| Formula | Symmetry | Case | Functional | Result |
|---|---|---|---|---|
| vacancy-ordered double perovskite Cs2SnCl6 | Fm-3m | (111) surface, 12.4 Å film | DFT (PBE) | mean distance to the nearest neighbour 2.755 Å; distance between the film's outermost nuclei 9.071 Å; shortest distance between two atoms 2.470 Å |
| (001)-oriented InI surface | Cmcm | 11.7 Å thin film | r2SCAN meta-GGA | mean distance to the nearest neighbour 3.190 Å; distance between the film's outermost nuclei 9.550 Å; shortest distance between two atoms 3.124 Å |
| (110)-oriented CoPt$_{3}$Ni$_{2}$ surface | P4/mmm | 5.7 Å thin film | DFT (PBEsol) | mean distance to the nearest neighbour 2.563 Å; distance between the film's outermost nuclei 3.720 Å; shortest distance between two atoms 2.537 Å |
| tiemannite (HgSe) | - | (110) slab, 8.8 Å thin film | DFT (PBEsol) | mean distance to the nearest neighbour 2.593 Å; distance between the film's outermost nuclei 6.952 Å; shortest distance between two atoms 2.591 Å |
| (110)-oriented sphalerite ZnSe surface | - | 8.0 Å thin film | DFT (PBEsol) | mean distance to the nearest neighbour 2.394 Å; distance between the film's outermost nuclei 6.362 Å; shortest distance between two atoms 2.384 Å |
| (11-20)-oriented HfMoN$_{2}$ surface | P-6m2 | 5.4 Å thin film | DFT (PBEsol) | mean distance to the nearest neighbour 2.090 Å; distance between the film's outermost nuclei 4.359 Å; shortest distance between two atoms 2.005 Å |
| Hf2ZrTaSe8 | C2/m | sheet, 2 layers | PBE+D3(BJ) | mean distance to the nearest neighbour 2.637 Å; height between the outermost atoms 9.385 Å; mean spacing of the layers 6.096 Å |
| PdNiGe2 | P21/m | (010) surface, 7.1 Å film | DFT (PBE) | mean distance to the nearest neighbour 2.382 Å; distance between the film's outermost nuclei 5.321 Å; shortest distance between two atoms 2.311 Å |